r2SCAN meta-GGA gives orthorhombic TiTaP (Pnma, no. 62) a Fermi-level density of states g(EF) in the presence of SOC of 0.44 per eV per atom and a cohesive energy with SOC of 6.19 eV atom⁻¹.

r2SCAN meta-GGA gives tetragonal BaRhSnGe (P4/nmm, no. 129) a Fermi-level density of states g(EF) in the presence of SOC of 0.38 per eV per atom.

r2SCAN meta-GGA gives orthorhombic Au₃Sb (Cmcm, no. 63) a Fermi-level density of states g(EF) in the presence of SOC of 0.30 per eV per atom.

r2SCAN meta-GGA predicts that tetragonal ordered IrIn₀.₅Al₀.₅ (P4/mmm, no. 123) has a Fermi-level density of states g(EF) in the presence of SOC of 0.32 per eV per atom.

r2SCAN meta-GGA gives Sr5AgAu2 (I4/mcm) a Fermi-level density of states g(EF) in the presence of SOC of 0.61 per eV per atom.

r2SCAN meta-GGA predicts that tetragonal Pt₂CrAl (I4/mmm, no. 139) has a Fermi-level density of states g(EF) in the presence of SOC of 0.32 per eV per atom and a cohesive energy with SOC of 5.09 eV atom⁻¹.

r2SCAN meta-GGA gives orthorhombic Au₃In₂Si (Cmcm, no. 63) a Fermi-level density of states g(EF) in the presence of SOC of 0.26 per eV per atom.

r2SCAN+rVV10 predicts that monoclinic Sr₂AlTe₄ (P2₁/m, no. 11) has a Fermi-level density of states g(EF) in the presence of SOC of 0.06 per eV per atom.

r2SCAN meta-GGA predicts that tetragonal SrPd₂InSn (P4/nmm, no. 129) has a Fermi-level density of states g(EF) in the presence of SOC of 0.55 per eV per atom.

r2SCAN meta-GGA gives tetragonal Cu₅Au (P4/mmm, no. 123) a Fermi-level density of states g(EF) in the presence of SOC of 0.28 per eV per atom.

r2SCAN+rVV10 predicts that La4BiPS2 (P2/m) has a Fermi-level density of states g(EF) in the presence of SOC of 0.42 per eV per atom.

r2SCAN meta-GGA predicts that orthorhombic Ru₅Ir₃ (Cmmm, no. 65) has a Fermi-level density of states g(EF) in the presence of SOC of 0.87 per eV per atom and a cohesive energy with SOC of 6.22 eV atom⁻¹.

r2SCAN meta-GGA predicts that hexagonal MnAu₃ (P6₃/mmc, no. 194) has a Fermi-level density of states g(EF) in the presence of SOC of 0.36 per eV per atom.

r2SCAN meta-GGA predicts that hexagonal Y₂Ir₃Ge (P6₃/mmc, no. 194) has a Fermi-level density of states g(EF) in the presence of SOC of 0.61 per eV per atom.

r2SCAN meta-GGA predicts that CuAu14Ga (Amm2) has a Fermi-level density of states g(EF) in the presence of SOC of 0.31 per eV per atom.

r2SCAN meta-GGA gives orthorhombic PdAu₂In₃ (Cmmm, no. 65) a Fermi-level density of states g(EF) in the presence of SOC of 0.28 per eV per atom.

r2SCAN meta-GGA gives Zr4Ta2In3N3 (C2/c) a Fermi-level density of states g(EF) in the presence of SOC of 0.38 per eV per atom.

r2SCAN meta-GGA gives orthorhombic Ta₅V₅Ge₆ (Amm2, no. 38) a Fermi-level density of states g(EF) in the presence of SOC of 0.50 per eV per atom.

r2SCAN+rVV10 predicts that hexagonal Sr₂Sn₃Bi₃ (P6̄2m, no. 189) has a Fermi-level density of states g(EF) in the presence of SOC of 0.47 per eV per atom.

r2SCAN+rVV10 gives cubic Tl₃CrSe₄ (I4̄3m, no. 217) a Fermi-level density of states g(EF) in the presence of SOC of 0.18 per eV per atom.

r2SCAN meta-GGA predicts that orthorhombic ZrPd₄Sn (Cmmm, no. 65) has a Fermi-level density of states g(EF) in the presence of SOC of 0.42 per eV per atom.

r2SCAN+rVV10 predicts that monoclinic Y₅CTe₅ (C2/m, no. 12) has a Fermi-level density of states g(EF) in the presence of SOC of 0.26 per eV per atom.

r2SCAN meta-GGA gives hexagonal CuTaS₂ (P6₃/mmc, no. 194) a Fermi-level density of states g(EF) in the presence of SOC of 0.05 per eV per atom and a cohesive energy with SOC of 5.18 eV atom⁻¹.

r2SCAN meta-GGA gives tetragonal Ca₂Ru₂SnSi (P4mm, no. 99) a Fermi-level density of states g(EF) in the presence of SOC of 0.34 per eV per atom.